Simulation summary

According to DFT-PBEsol, the band of the bend of OH bonded to Si (mixed with the Si-O stretch of OH bonded to Si; one mode per cell) at the reacting site before the step O-H* + SiMe3(NMe2) → O-SiMe3* + HNMe2 on dried a-SiO$_{2}$ with strained, exposed Si and 1.4 × 10¹⁴ free OH groups per cm² (1.5 nm² cell) (remark: not checked against measurements; one small patch, and a learned potential made the glass; rough, from few k-points) has an infrared band strength per cell, summed over the two in-plane axes of 280 km/mol.

At the DFT-PBEsol level, the band of the rock of GeH3 bonded to Ge (2 modes per cell) at the reacting site before the step GeH3* → GeH* + H2(g) (at the two atoms of one dimer (Ge-GeH3 and Ge-H)) on otherwise H-covered Si(001)-2×1 (2.4 nm² cell) (remark: not checked against measurements; rough, from few k-points) shows an infrared band strength per cell, summed over the two in-plane axes of 16 km/mol.